We ran r²SCAN on TiNbO4 (010) (Cmmm) (10.2-Å-thick slab) (remark: doubtful: it includes the strain energy of another functional's geometry) and found that its E_surf is 0.7 J/m².
When Y2O3 (0001) (R-3c) (7.5-Å-thick slab) is calculated with GGA-PBEsol, the E_surf is 1.5 J/m². When Y2O3 (cubic, Ia-3) is measured, the mean surface energy is 1.66 J/m² (surface enthalpy).
We ran PBE+D3(BJ) on a freestanding sheet of MoSTe (R3m) (2 layers thick) (remark: doubtful) and found that its conduction band minimum below the vacuum level is 3.3 eV.
We ran GGA-PBE on Sb substituting for Si (next to 3 C and 1 Si) in Ge3Si3C2 (R3m) (1 in 12) and found that its substitution energy E_sub is 1.0 eV.
We ran LDA on the (11-20) surface of Ba2PCl (R-3m) (9.1 Å film) and found that its E_surf is 0.7 J/m².
We ran GGA-PBE on Hg replacing Ga (Hg(Ga)) in a sheet of ordered In0.5Ga0.5Te (1 out of 9) and found that its work function φ is 4.9 eV.
When the (010) surface of Hf2Ti2NbN5 (Imm2) (8.8 Å film) is calculated with GGA-PBE (remark: doubtful), the DOS within ~0.2 eV of EF is 0.366 states/eV per atom.
When CoCuAl (100) (I4mm) (5.7-Å-thick slab) is calculated with GGA-PBE, the E_surf is 2.0 J/m².